DFT results

When silver vanadium oxide (AgVO3) (space group R-3) is calculated with r2SCAN, the ΔHf is -1.83 eV per atom.